optB88-vdW//rev-vdW-DF2 predicts that H2* → 2 H* on SiCl-precovered Mo(321) (5.4 SiCl/nm²) (slab cell with a surface area of 1.11 nm²) (remark: the same calculation in rev-vdW-DF2 missed its lab check on clean surfaces' barriers; an adsorbed state may be short-lived; it may split as it lands; the layer is metastable) has an activation energy from the adsorbed reactant of 0.20 eV. rev-vdW-DF2 gives the reaction Ti(CH3C(CH2)CH3)(N(CH3)2)2Cl* → Ti(N(CH3)2)2Cl* + CH3C(CH2)CH3* on Al-terminated Al3Ti(110) (remark: this method missed its lab check) an activation energy from the adsorbed reactant of 0.53 eV. RPBE//rev-vdW-DF2 gives the reaction SiCl3CH3* → SiCl2CH3* + Cl* on Si-terminated C54-TiSi2(111) (remark: the reactant is unbound in this method, so this means little) an activation energy from the adsorbed reactant of 1.05 eV. optB88-vdW//rev-vdW-DF2 predicts that the dissociation step *Ru(C2H5)(CO)2 → *Ru(C2H5)(CO) + *CO on the (10-11) facet of Ru (remark: the same calculation in rev-vdW-DF2 missed its lab check) has an activation energy from the adsorbed reactant of 0.07 eV.